crystal & system & method & remark & result \\
\hline
GaSb (F-43m) with Sn on 6.25% of the Ga sites (1.1×10²¹ cm⁻³) & periodic array of neutral dopants, at the undoped r2SCAN+rVV10 lattice, no spin-orbit coupling & TASK on r²SCAN geometries & not checked against measurements & energy of the conduction valley at L relative to the band edge (undoped host) 0.225 eV; change on doping in the energy of the conduction valley at L relative to the band edge -0.009 eV; energy of the conduction valley at 0.81 of the way from Γ to X relative to the band edge (undoped host) 0.683 eV; change on doping in the energy of the conduction valley at 0.81 of the way from Γ to X relative to the band edge -0.109 eV \\
heavily doped SiGe (F-43m) with 1.56% substitution of Si by Zn ([Zn] = 3.7×10²⁰ cm⁻³) & ordered alloy supercell, periodic charge-neutral doping, pristine r2SCAN lattice constants, SOC not included & r²SCAN & not checked against measurements & energy of the conduction valley at L relative to the band edge (undoped host) 0.421 eV; change on doping in the energy of the conduction valley at L relative to the band edge -0.006 eV \\
AlSb (F-43m) with 6.25% of the Al atoms replaced by C (1.1×10²¹ cm⁻³) & periodic impurity array (q = 0), undoped r2SCAN+rVV10 latt. params., w/o SOC & r²SCAN & not checked against measurements & energy of the conduction valley at L relative to the band edge (undoped host) 0.229 eV; energy of the conduction valley at Γ relative to the band edge (undoped host) 0.626 eV; change on doping in the energy of the conduction valley at Γ relative to the band edge 0.218 eV \\
ZnTe (F-43m) with As on 1.56% of the Te sites (2.8×10²⁰ cm⁻³) & periodic array of neutral dopants, at the undoped r2SCAN+rVV10 lattice, no spin-orbit coupling & TASK on r²SCAN geometries & not checked against measurements & energy of the conduction valley at L relative to the band edge (undoped host) 0.262 eV; change on doping in the energy of the conduction valley at L relative to the band edge 0.009 eV \\